First-principles data

At the r²SCAN+D3 level, amorphous Ge19S73Sb8 (remark: a learned potential made the glass) shows a formation energy of -0.197 eV/atom.
According to DFT (r2SCAN), amorphous Al0.405Y0.36La0.17Si0.065O1.533 (remark: a learned potential made the glass) has a formation energy of -3.461 eV/atom.